Ta3Ga (space group Pm-3n)
functional: hybrid DFT (HSE06)
average DOS within approximately ±0.2 eV of the Fermi level: 1.082 states/eV per atom